Computed values

Calculations on the formation of [Al(H2P2O7)(H2O)5]⁺ and H2O from [Al(H2O)6]³⁺ and H2P2O7²⁻ in aqueous solution (ligand, in any protonation state: pyrophosphate) with ωB97M-V/SMD//B3LYP-D4 with 12 explicit outer waters plus a DLPNO-CCSD(T) correction found without them (remark: the same calculation in ωB97M-V/SMD missed its lab check; the method's mean absolute error on like measurements is 2.3 log units) yield a lg K for complex formation at 25 °C of 2.9.
With DLPNO-CCSD(T)/CBS//B3LYP-D4 plus ωB97M-V/SMD solvation with no outer waters, we obtain for the reaction [Ga(H2O)6]³⁺ + C2H8N2 ⇌ [Ga(C2H8N2)(H2O)4]³⁺ + 2 H2O in aqueous solution (ligand, in any protonation state: ethylenediamine) (remark: the same calculation in ωB97M-V/SMD missed its lab check; the method's mean absolute error on like measurements is 9.5 log units) a lg K for complex formation at 25 °C of 19.5.
With r2SCAN-D4/SMD//B3LYP-D4 with 12 explicit outer waters, we obtain for the reaction [Ru(H2O)6]³⁺ + C2H6O2 ⇌ [Ru(C2H6O2)(H2O)4]³⁺ + 2 H2O in aqueous solution (ligand, in any protonation state: ethylene glycol) (remark: the same calculation in ωB97M-V/SMD missed its lab check; the method's mean absolute error on like measurements is 1.9 log units) a lg K for complex formation at 25 °C of 1.5.
With PBE0-D3(BJ)/SMD//B3LYP-D4 with 12 explicit outer waters, we obtain for the aqueous equilibrium [Cr(H2O)6]³⁺ + HPO4²⁻ ⇌ [Cr(HPO4)(H2O)5]⁺ + H2O (ligand, in any protonation state: phosphate) (remark: the same calculation in ωB97M-V/SMD missed its lab check; the method's mean absolute error on like measurements is 2.2 log units) a lg K for complex formation at 25 °C of 10.6.
Calculations on the aqueous equilibrium [Ce(H2O)9]⁴⁺ + H2PO4⁻ ⇌ [Ce(H2PO4)(H2O)8]³⁺ + H2O (ligand, in any protonation state: phosphate) with ωB97M-V/C-PCM//B3LYP-D4 with no outer waters (remark: the same calculation in ωB97M-V/SMD missed its lab check) yield a lg K for complex formation at 25 °C of 22.8.
Calculations on the aqueous equilibrium [Ga(H2O)6]³⁺ + C4H4NO2⁻ ⇌ [Ga(C4H5NO2)(OH)(H2O)4]²⁺ + H2O (ligand, in any protonation state: succinimidate) with r2SCAN-D4/SMD//B3LYP-D4 with 12 explicit outer waters (remark: the same calculation in ωB97M-V/SMD missed its lab check; the method's mean absolute error on like measurements is 1.9 log units; a structure keeps a stray imaginary mode) yield a lg K for complex formation at 25 °C of 5.4.
With ωB97M-V/C-PCM//B3LYP-D4 with no outer waters, we obtain for [Cr(H2O)6]³⁺(aq) + C2H6O7P2²⁻(aq) ⇌ [Cr(C2H6O7P2)(H2O)4]⁺(aq) + 2 H2O (ligand, in any protonation state: 1-hydroxyethane-1,1-diphosphonate) (remark: the same calculation in ωB97M-V/SMD missed its lab check) a lg K for complex formation at 25 °C of 40.4.
Calculations on the reaction of [IrCl2(H2O)4]⁺ with Cl⁻ in water to give dissolved [IrCl3(H2O)3] and H2O with PBE0-D3(BJ)/SMD//B3LYP-D4 with 12 explicit outer waters (remark: the same calculation in ωB97M-V/SMD missed its lab check; the method's mean absolute error on like measurements is 2.2 log units) yield a lg K for complex formation at 25 °C of 3.5.
Calculations on the aqueous equilibrium [Zn(H2O)6]²⁺ + CH4N2S ⇌ [Zn(CH4N2S)(H2O)5]²⁺ + H2O (ligand, in any protonation state: thiourea) with PBE0-D3(BJ)/SMD//B3LYP-D4 with 12 explicit outer waters (remark: the same calculation in ωB97M-V/SMD missed its lab check; the method's mean absolute error on like measurements is 2.2 log units; a structure keeps a stray imaginary mode) yield a lg K for complex formation at 25 °C of 0.0.
Calculations on the aqueous equilibrium [Cu(H2O)4]⁺ + C6H4N3⁻ ⇌ [Cu(C6H4N3)(H2O)] + 3 H2O (ligand, in any protonation state: benzotriazole) with PBE0-D3(BJ)/SMD//B3LYP-D4 with no outer waters (remark: the same calculation in ωB97M-V/SMD missed its lab check; the method's mean absolute error on like measurements is 8.8 log units) yield a lg K for complex formation at 25 °C of 13.4.
Calculations on the aqueous equilibrium [NiF(H2O)5]⁺ + F⁻ ⇌ [NiF2(H2O)4] + H2O with PBE0-D3(BJ)/SMD//B3LYP-D4 with no outer waters (remark: the same calculation in ωB97M-V/SMD missed its lab check; the method's mean absolute error on like measurements is 8.8 log units) yield a lg K for complex formation at 25 °C of 10.2.
With LC-ωPBE-D3(BJ)/SMD//B3LYP-D4 with no outer waters, we obtain for the reaction [CuF3(H2O)]⁻ + F⁻ ⇌ [CuF4]²⁻ + H2O in aqueous solution (remark: the same calculation in ωB97M-V/SMD missed its lab check; the method's mean absolute error on like measurements is 8.8 log units) a lg K for complex formation at 25 °C of 6.4.
With r2SCAN-D4/SMD//B3LYP-D4 with 12 explicit outer waters, we obtain for the formation of [Ga(C2H3N)(H2O)5]³⁺ from [Ga(H2O)6]³⁺ and C2H3N in water with loss of H2O (ligand, in any protonation state: acetonitrile) (remark: the same calculation in ωB97M-V/SMD missed its lab check; the method's mean absolute error on like measurements is 1.9 log units; a structure keeps a stray imaginary mode) a lg K for complex formation at 25 °C of -1.5.
With PBE0-D3(BJ)/SMD//B3LYP-D4 with no outer waters, we obtain for the aqueous complexation equilibrium Cu(H2O)4⁺ + N2H4 = Cu(N2H4)(H2O)2⁺ + 2 H2O (ligand, in any protonation state: hydrazine) (remark: the same calculation in ωB97M-V/SMD missed its lab check; the method's mean absolute error on like measurements is 8.8 log units) a lg K for complex formation at 25 °C of 8.1.
With ωB97M-V/C-PCM//B3LYP-D4 with no outer waters, we obtain for the reaction [Zn(H2O)6]²⁺ + HO2⁻ ⇌ [Zn(HO2)(H2O)5]⁺ + H2O in aqueous solution (ligand, in any protonation state: peroxide) (remark: the same calculation in ωB97M-V/SMD missed its lab check) a lg K for complex formation at 25 °C of 16.1.
With LC-ωPBE-D3(BJ)/SMD//B3LYP-D4 with no outer waters, we obtain for [Ru(H2O)6]^2+ + C3H4N2 <=> [Ru(C3H4N2)(H2O)5]^2+ + H2O (aqueous) (ligand, in any protonation state: imidazole) (remark: the same calculation in ωB97M-V/SMD missed its lab check; the method's mean absolute error on like measurements is 8.8 log units) a lg K for complex formation at 25 °C of 10.8.
With ωB97M-V/SMD//B3LYP-D4 with 12 explicit outer waters, we obtain for the aqueous equilibrium [Ru(NH2OH)2(H2O)4]³⁺ + NH2OH ⇌ [Ru(NH2OH)3(H2O)3]³⁺ + H2O (ligand, in any protonation state: hydroxylamine) (remark: this method missed its lab check; the method's mean absolute error on like measurements is 1.8 log units) a lg K for complex formation at 25 °C of 5.7 and a ΔG°_rxn(25 °C) of -32.6 kJ/mol.
Calculations on the aqueous equilibrium [Ce(H2O)9]⁴⁺ + F⁻ ⇌ [CeF(H2O)7]³⁺ + 2 H2O with r2SCAN-D4/SMD//B3LYP-D4 with no outer waters (remark: the same calculation in ωB97M-V/SMD missed its lab check; the method's mean absolute error on like measurements is 8.8 log units) yield a lg K for complex formation at 25 °C of 29.0.
With PBE0-D3(BJ)/SMD//B3LYP-D4 with no outer waters, we obtain for the reaction of [Au(H2O)2]⁺ with I⁻ in water to give dissolved [AuI(H2O)] and H2O (remark: the same calculation in ωB97M-V/SMD missed its lab check; the method's mean absolute error on like measurements is 8.8 log units) a lg K for complex formation at 25 °C of 20.7.
With r2SCAN-D4/SMD//B3LYP-D4 with 12 explicit outer waters, we obtain for the formation of [Fe(NH3)(H2O)5]³⁺ from [Fe(H2O)6]³⁺ and NH3 in water with loss of H2O (remark: the same calculation in ωB97M-V/SMD missed its lab check; the method's mean absolute error on like measurements is 1.9 log units) a lg K for complex formation at 25 °C of 3.1.
Calculations on the aqueous equilibrium [Co(H2O)6]²⁺ + CH5N ⇌ [Co(CH5N)(H2O)5]²⁺ + H2O (ligand, in any protonation state: methylamine) with ωB97M-V/SMD//B3LYP-D4 with 12 explicit outer waters (remark: this method missed its lab check; the method's mean absolute error on like measurements is 1.8 log units) yield a lg K for complex formation at 25 °C of 4.1 and a ΔG°_rxn(25 °C) of -23.2 kJ/mol.
With r2SCAN-D4/SMD//B3LYP-D4 with 12 explicit outer waters, we obtain for the aqueous equilibrium [CdCl3(H2O)3]⁻ + Cl⁻ ⇌ [CdCl4]²⁻ + 3 H2O (remark: the same calculation in ωB97M-V/SMD missed its lab check; the method's mean absolute error on like measurements is 1.9 log units) a lg K for complex formation at 25 °C of -3.3.
With PBE0-D3(BJ)/SMD//B3LYP-D4 with 12 explicit outer waters, we obtain for the aqueous equilibrium [Cu(H2O)6]²⁺ + C3H6NO2⁻ ⇌ [Cu(C3H6NO2)(H2O)4]⁺ + 2 H2O (ligand, in any protonation state: β-alaninate) (remark: the same calculation in ωB97M-V/SMD missed its lab check; the method's mean absolute error on like measurements is 2.2 log units) a lg K for complex formation at 25 °C of 11.5.
Calculations on the complexation equilibrium [Sr(H2O)9]²⁺(aq) + C6H5O7³⁻(aq) ⇌ [Sr(C6H5O7)(H2O)5]⁻(aq) + 4 H2O (ligand, in any protonation state: citrate) with ωB97M-V/SMD//B3LYP-D4 with 12 explicit outer waters (remark: this method missed its lab check; the method's mean absolute error on like measurements is 1.8 log units) yield a lg K for complex formation at 25 °C of 6.8 and a ΔG°_rxn(25 °C) of -39.0 kJ/mol.
With PBE0-D3(BJ)/SMD//B3LYP-D4 with no outer waters, we obtain for the aqueous equilibrium [Ir(H2O)6]³⁺ + NO3⁻ ⇌ [Ir(NO3)(H2O)5]²⁺ + H2O (ligand, in any protonation state: nitrate) (remark: the same calculation in ωB97M-V/SMD missed its lab check; the method's mean absolute error on like measurements is 8.8 log units) a lg K for complex formation at 25 °C of 5.7.
With LC-ωPBE-D3(BJ)/SMD//B3LYP-D4 with no outer waters, we obtain for the reaction [Co(H2O)6]²⁺ + C3H3N2⁻ ⇌ [Co(C3H4N2)(OH)(H2O)4]⁺ + H2O in aqueous solution (ligand, in any protonation state: pyrazole) (remark: the same calculation in ωB97M-V/SMD missed its lab check; the method's mean absolute error on like measurements is 8.8 log units) a lg K for complex formation at 25 °C of 14.8.
With ωB97M-V/C-PCM//B3LYP-D4 with no outer waters, we obtain for the aqueous equilibrium [Fe(H2O)6]³⁺ + CO3²⁻ ⇌ [Fe(HCO3)(OH)(H2O)4]⁺ + H2O (ligand, in any protonation state: carbonate) (remark: the same calculation in ωB97M-V/SMD missed its lab check) a lg K for complex formation at 25 °C of 53.6.
Calculations on the aqueous equilibrium [Ga(H2O)6]³⁺ + C4H4O5²⁻ ⇌ [Ga(C4H4O5)(H2O)3]⁺ + 3 H2O (ligand, in any protonation state: L-malate) with PBE0-D3(BJ)/SMD//B3LYP-D4 with no outer waters (remark: the same calculation in ωB97M-V/SMD missed its lab check; the method's mean absolute error on like measurements is 8.8 log units) yield a lg K for complex formation at 25 °C of 24.2.
With r2SCAN-D4/SMD//B3LYP-D4 with no outer waters, we obtain for the reaction [Ru(H2O)6]³⁺ + C4H13N3 ⇌ [Ru(C4H13N3)(H2O)3]³⁺ + 3 H2O in aqueous solution (ligand, in any protonation state: diethylenetriamine) (remark: the same calculation in ωB97M-V/SMD missed its lab check; the method's mean absolute error on like measurements is 8.8 log units) a lg K for complex formation at 25 °C of 43.9.
Calculations on the aqueous equilibrium [Sc(H2O)7]³⁺ + C2O4²⁻ ⇌ [Sc(C2O4)(H2O)5]⁺ + 2 H2O (ligand, in any protonation state: oxalate) with r2SCAN-D4/SMD//B3LYP-D4 with no outer waters (remark: the same calculation in ωB97M-V/SMD missed its lab check; the method's mean absolute error on like measurements is 8.8 log units) yield a lg K for complex formation at 25 °C of 22.2.
Calculations on the reaction [Fe(H3SiO4)(H2O)5]²⁺ + H3SiO4⁻ ⇌ [Fe(H3SiO4)2(H2O)4]⁺ + H2O in aqueous solution (ligand, in any protonation state: silicate) with r2SCAN-D4/SMD//B3LYP-D4 with no outer waters (remark: the same calculation in ωB97M-V/SMD missed its lab check; the method's mean absolute error on like measurements is 8.8 log units) yield a lg K for complex formation at 25 °C of 18.2.
Calculations on the aqueous equilibrium [Cu(NH3)4(H2O)]²⁺ + NH3 ⇌ [Cu(NH3)5]²⁺ + H2O with r2SCAN-D4/SMD//B3LYP-D4 with 12 explicit outer waters (remark: the same calculation in ωB97M-V/SMD missed its lab check; the method's mean absolute error on like measurements is 1.9 log units) yield a lg K for complex formation at 25 °C of 1.4.